Simulation summary

crystal  symmetry  theory  result
monoclinic F3H2NZn2  Cm, monoclinic  r²SCAN  r2SCAN-calculated ε_inf 2.49
Ra2MoO5  Pna21  G0W0 with spin-orbit coupling  calculated bandgap 4.64 eV
CsBiBr2F2  P4/mmm  r²SCAN  heat of formation -2.00 eV/atom
orthorhombic ISSc  Pmmn, orthorhombic  r²SCAN+D4  heat of formation -1.89 eV/atom
tetragonal NbSTa  P4/nmm, tetragonal  optB86b-vdW  heat of formation -0.72 eV/atom
hexagonal AsCsZn  P63/mmc, hexagonal  a fit to the RPA's screening (on r²SCAN's bands)  screening parameter 1.14 Å⁻¹
tetragonal Li2PdRh2Zn  P4/mmm, tetragonal  r²SCAN  theoretical density 8.42 g/cc; cohesive energy (E_coh) 3.50 eV/atom; density of states at the Fermi level 0.744 per eV per atom
orthorhombic Cu4GaLa  Cmmm, orthorhombic  r²SCAN  minimum over directions of the r2SCAN phonon-limited resistivity ρ at room temperature 16.81 micro-ohm cm; ρ_max/ρ_min over crystal directions in r2SCAN 1.59; phonon-limited electrical resistivity at 77 K from the Ziman formula 3.64 micro-ohm cm; phonon-limited temperature coefficient of resistivity α (r2SCAN, 300 K) 0.351 % per K; Drude mean free time of electrons at room temperature from the r2SCAN functional 9.7 fs; unscreened plasma frequency ωp from the r²SCAN functional 5.05 eV